DFT results

1. aqueous Si(OH)2-NH in the ring Si(OH)2NH(SiH2NH)3, before any attack on the bond shown by the dash: B3LYP-D4/C-PCM Si–N(leaving group) distance 1.708 Å
2. TS3 (Si–N bond cleavage, Si nitride model cluster Si(NH2)3-NHSiH3, aqueous H2F3⁻ etchant), 3 further explicit waters, etchant at 1 mol/L, associative path; at this point: Si-N breaks: B3LYP-D4/C-PCM Si–N(leaving group) distance 2.812 Å, imaginary frequency magnitude 99 cm⁻¹
3. third intermediate in the aqueous cleavage of the Si-N bond of SiF3-N(SiH3)2 (a cluster model of silicon nitride) by F⁻, 3 further explicit waters, etchant at 1 mol/L, associative path; at this point: adduct: B3LYP-D4/C-PCM Si–N(leaving group) distance 2.051 Å, Si–O distance to the incoming group 1.738 Å, angle of the new bond relative to the bond to the leaving group 90 °
4. second intermediate in the aqueous cleavage of the Si-N bond of Si(NHSiH3)3-NH2 (a cluster model of silicon nitride) by HF with HCl, 3 further explicit waters, etchant at 1 mol/L, its parts already together, associative path; at this point: adduct: B3LYP-D4/C-PCM Si–N(leaving group) distance 1.955 Å, Si–F distance to the incoming group 1.731 Å, angle of the new bond relative to the bond to the leaving group 176 °
5. third transition state in the aqueous cleavage of the Si-N bond of Si(OSiH3)(NH2)2-NHSiH3 (a cluster model of silicon oxynitride) by HF, 3 further explicit waters, etchant at 1 mol/L, associative path; at this point: H transfer: B3LYP-D4/C-PCM Si–N(leaving group) distance 1.896 Å, imaginary frequency magnitude 440 cm⁻¹
6. the second transition state in the aqueous cleavage of the Si-N bond of Si(OH)3-NHSiH3 (a cluster model of silicon nitride) by NH2O⁻, 3 further explicit waters, etchant at 1 mol/L, associative path; at this point: H transfer: B3LYP-D4/C-PCM Si–N(leaving group) distance 1.933 Å, imaginary frequency magnitude 993 cm⁻¹
7. second intermediate species in hydrolytic Si–N bond scission aided by NH3 in Si(NHSiH3)3-NH2 (a molecular model of silicon nitride) in aqueous medium, 3 further explicit waters, etchant at 1 mol/L, associative path; at this point: adduct: B3LYP-D4/C-PCM Si–N(leaving group) distance 2.104 Å, Si–O distance to the incoming group 1.678 Å, angle of the new bond relative to the bond to the leaving group 87 °
8. first transition state in the aqueous cleavage of the Si-N bond of Si(NH2)2F-NHSiH3 (a cluster model of silicon nitride) by F⁻, 4 further explicit waters, etchant at 1 mol/L, associative path; at this point: Si-O forms and H transfer: B3LYP-D4/C-PCM Si–N(leaving group) distance 1.740 Å, imaginary frequency magnitude 78 cm⁻¹, r(Si–O, forming) 2.472 Å, angle between the forming bond and the leaving-group bond 81 °
9. SiHCl3 + (CH3)3CNH2 → SiCl3NHC(CH3)3 + H2 (gas-phase protonolysis): ωB97X-D3(BJ) Si-N bond length in the first product (bond formed by the reaction) 1.68 Å, Si–N Mayer bond order in the first product (new bond) 1.31, Hirshfeld stockholder charge on the first product's silicon atom 0.38 e, r(H-H) for the newly formed bond in product 2 0.76 Å, Mayer BO (new H-H bond, product 2) 1.00
10. initial intermediate in the rupture of the Si-N bond of Si(NH2)(OH)2-NHSiH3, a molecular model of silicon nitride, by the OH⁻ anion in water, 3 further explicit waters, etchant at 1 mol/L, associative path; at this point: adduct: B3LYP-D4/C-PCM Si–N(leaving group) distance 1.754 Å
11. second intermediate in the aqueous cleavage of the Si-N bond of SiF3-N(SiH3)2 (a cluster model of silicon nitride) by HF with HCl, 3 further explicit waters, etchant at 1 mol/L, its parts already together, associative path; at this point: adduct: B3LYP-D4/C-PCM Si–N(leaving group) distance 1.944 Å
12. intermediate in the aqueous cleavage of the Si-N bond of Si(NHSiH3)2(OH)-NHSiH3 (a cluster model of silicon nitride) by HF2⁻ with NH4⁺, 3 further explicit waters, etchant at 1 mol/L, its parts already together, associative path; at this point: adduct: B3LYP-D4/C-PCM Si–N(leaving group) distance 1.982 Å, Si–F distance to the incoming group 1.739 Å, angle of the new bond relative to the bond to the leaving group 177 °
13. second transition state (TS2) for breaking the Si-N bond of the Si3N4 model cluster Si(NH2)2F-NHSiH3 with H3PO4 in water, 4 further explicit waters, etchant at 1 mol/L, associative path; at this point: 2 H transfers: B3LYP-D4/C-PCM Si–N(leaving group) distance 1.735 Å, imaginary frequency magnitude 290 cm⁻¹
14. the intermediate in the aqueous cleavage of the Si-N bond of Si(OH)3-NHSiH3 (a cluster model of silicon nitride) by F⁻, no further explicit waters, etchant at 1 mol/L, associative path; at this point: adduct: B3LYP-D4/C-PCM Si–N(leaving group) distance 1.741 Å, Si–F distance to the incoming group 1.806 Å, angle of the new bond relative to the bond to the leaving group 87 °
15. the third transition state in the aqueous cleavage of the Si-N bond of Si(NHSiH3)2F-NHSiH3 (a cluster model of silicon nitride) by HO2⁻ (keeping its O-O bond), 3 further explicit waters, etchant at 1 mol/L, associative path; at this point: Si-N breaks: B3LYP-D4/C-PCM Si–N(leaving group) distance 2.496 Å, imaginary frequency magnitude 112 cm⁻¹
16. first transition state in the aqueous cleavage of the Si-N bond of Si(NH2)2-NH in the ring Si(NH2)2NH(SiH2NH) (a cluster model of silicon nitride) by HF, 3 further explicit waters, etchant at 1 mol/L, associative path; at this point: Si-F forms: B3LYP-D4/C-PCM Si–N(leaving group) distance 1.725 Å, imaginary frequency magnitude 99 cm⁻¹, r(Si–F, forming) 2.677 Å, angle between the forming bond and the leaving-group bond 166 °
17. first transition state in the aqueous cleavage of the Si-N bond of Si(NHSiH3)2F-NHSiH3 (a cluster model of silicon nitride) by F⁻, 3 further explicit waters, etchant at 1 mol/L, associative path; at this point: Si-O forms and H transfer: B3LYP-D4/C-PCM Si–N(leaving group) distance 1.716 Å, imaginary frequency magnitude 82 cm⁻¹, r(Si–O, forming) 2.479 Å, angle between the forming bond and the leaving-group bond 81 °
18. reactant complex of the gas-phase reaction Si(CH3)2(N(CH3)2)2 + cyclo[OSiH2OSiH2OSiH2] → Si(CH3)2(N(CH3)2)(OSiH2OSiH2OSiH2N(CH3)2), singlet; second reactant: a molecular model of a siloxane ring of three Si; surface modeled: silica: ωB97X-D3(BJ) separation of the silicon and nitrogen atoms between which the reaction forms a bond 2.26 Å, bond order (Mayer) of the Si–N bond formed on going from reactants to products 0.37
19. fifth transition state in the aqueous cleavage of the Si-N bond of Si(OSiH3)2(NH2)-NHSiH3 (a cluster model of silicon oxynitride) by F⁻, 3 further explicit waters, etchant at 1 mol/L, associative path; at this point: H transfer: B3LYP-D4/C-PCM Si–N(leaving group) distance 2.031 Å, imaginary frequency magnitude 834 cm⁻¹
20. first intermediate in the aqueous cleavage of the Si-N bond of Si(NH2)2F-NHSiH3 (a cluster model of silicon nitride) by water, 4 further explicit waters, in pure water, associative path; at this point: adduct: B3LYP-D4/C-PCM Si–N(leaving group) distance 1.733 Å, Si–O distance to the incoming group 1.961 Å, angle of the new bond relative to the bond to the leaving group 88 °
21. fifth transition state in the aqueous cleavage of the Si-N bond of Si(NH2)3-N(CH3)SiH3 (a cluster model of SiCN) by HF with H3O⁺, 3 further explicit waters, etchant at 1 mol/L, its parts already together, associative path; at this point: H transfer: B3LYP-D4/C-PCM Si–N(leaving group) distance 1.992 Å, imaginary frequency magnitude 992 cm⁻¹